Formula  Case  Method  Remark  Result
3C-SiC (F-43m) with As on 6.25% of the Si sites (3.0×10²¹ cm⁻³)  periodic array of neutral dopants, at the undoped r2SCAN lattice, no spin-orbit coupling  LAK on r2SCAN geometries  the same calculation in HSE06 missed its lab check  computed shift in band-gap energy when the undoped host is given as many electrons, balanced by a uniform positive background charge -0.103 eV; conductivity effective mass of the undoped host with an equal electron concentration in jellium 0.414 m₀; unscreened plasma energy E_p of the undoped host with an equal conduction-electron density on a uniform positive background 3.17 eV
zinc-blende SiC (3C, F-43m) containing 7.6×10²⁰ N atoms/cm³ in place of 1.56% of the C atoms  periodic array of neutral dopants, at the undoped r2SCAN lattice, no spin-orbit coupling  TASK on r2SCAN geometries  the same calculation in HSE06 missed its lab check  computed shift in band-gap energy when the undoped host is given as many electrons, balanced by a uniform positive background charge -0.023 eV; conductivity effective mass of the undoped host with an equal electron concentration in jellium 0.321 m₀; unscreened plasma energy E_p of the undoped host with an equal conduction-electron density on a uniform positive background 1.80 eV
InAs:Te (F-43m, [Te] = 1.1×10²¹ cm⁻³, 6.25% of the As sublattice)  periodic array of neutral dopants, at the undoped r2SCAN+rVV10 lattice, no spin-orbit coupling  TASK on r2SCAN geometries  the same calculation in HSE06 missed its lab check  computed shift in band-gap energy when the undoped host is given as many electrons, balanced by a uniform positive background charge -0.037 eV
heavily nitrogen-doped 3C-SiC (F-43m, doping concentration 3.0×10²¹ cm⁻³, 6.25% C-site substitution)  periodic array of neutral dopants, at the undoped r2SCAN lattice, no spin-orbit coupling  LAK on r2SCAN geometries  the same calculation in HSE06 missed its lab check  computed shift in band-gap energy when the undoped host is given as many electrons, balanced by a uniform positive background charge -0.103 eV; conductivity effective mass of the undoped host with an equal electron concentration in jellium 0.414 m₀; unscreened plasma energy E_p of the undoped host with an equal conduction-electron density on a uniform positive background 3.17 eV
ZnO (P63mc) at a doping level of 1.2×10²¹ cm⁻³ (2.78% substitution of Zn by Ge)  periodic array of neutral dopants, at the undoped r2SCAN lattice, no spin-orbit coupling  LAK on r2SCAN geometries  the same calculation in HSE06 missed its lab check  computed shift in band-gap energy when the undoped host is given as many electrons, balanced by a uniform positive background charge -0.022 eV; optical band gap widening (undoped host, same electron concentration, jellium background) 1.842 eV; conductivity effective mass of the undoped host with an equal electron concentration in jellium 0.561 m₀; unscreened plasma energy E_p of the undoped host with an equal conduction-electron density on a uniform positive background 2.41 eV
GaAs:Cd (F-43m, [Cd] = 1.4×10²¹ cm⁻³, 6.25% of the Ga sublattice)  periodic array of neutral dopants, at the undoped r2SCAN lattice, no spin-orbit coupling  r²SCAN  the same calculation in HSE06 missed its lab check  computed band-gap change ΔE_g for jellium hole doping of the pure host to the same carrier concentration 0.012 eV; increase in the absorption threshold energy on adding the same number of holes to the undoped host in jellium 0.650 eV; optical effective mass m*_opt of the dopant-free host with as many holes and a uniform neutralizing background 0.439 m₀; bare plasma frequency ω_p of the pristine host at equal hole density in a uniform neutralising background 2.08 eV
GaAs (F-43m) with Te on 3.7% of the As sites (8.1×10²⁰ cm⁻³)  periodic array of neutral dopants, at the undoped r2SCAN lattice, no spin-orbit coupling  r²SCAN  the same calculation in HSE06 missed its lab check  computed shift in band-gap energy when the undoped host is given as many electrons, balanced by a uniform positive background charge -0.005 eV
InGaZnO4 (R3m) with Sn on 6.25% of the In sites (7.7×10²⁰ cm⁻³)  crystal with Ga and Zn in separate layers, periodic array of neutral dopants, at the undoped r2SCAN lattice, no spin-orbit coupling  r²SCAN  the same calculation in HSE06 missed its lab check  computed shift in band-gap energy when the undoped host is given as many electrons, balanced by a uniform positive background charge -0.001 eV; optical band gap widening (undoped host, same electron concentration, jellium background) 1.007 eV; conductivity effective mass of the undoped host with an equal electron concentration in jellium 0.390 m₀; unscreened plasma energy E_p of the undoped host with an equal conduction-electron density on a uniform positive background 1.65 eV